Computed values

Calculations on the N_O–N_O center in monoclinic zirconium(IV) oxide (P2₁/c, no. 14) (charge +1, spin 1/2, on the O site with 3 Zr at a mean 2.09 Å and the O site with 3 Zr at a mean 2.09 Å, about C1 symmetry, nucleus: Zr with 6 O at 2.04 to 2.30 Å and 1 N at 2.22 Å, 3.07 Å from the atom with the most spin) with PBEsol on HSE06 geometries (remark: the isotropic part lacks core polarization) yield a Zr-91 spin-dipolar hyperfine constant A_dip (A∥ = A_iso + 2A_dip) of -7.92 MHz.